Calculated properties

r²SCAN gives V₂Ir₅Pt (space group Amm2, orthorhombic) an average partial charge on vanadium by Bader partitioning of 1.40 e, an average partial charge on iridium by Bader partitioning of -0.45 e and an average partial charge on platinum by Bader partitioning of -0.57 e. r²SCAN gives RbCoIrS₃ (space group P2₁/m, monoclinic) an average partial charge on rubidium by Bader partitioning of 0.82 e, an average partial charge on cobalt by Bader partitioning of 0.76 e, an average partial charge on iridium by Bader partitioning of 0.56 e and an average partial charge on sulfur by Bader partitioning of -0.71 e.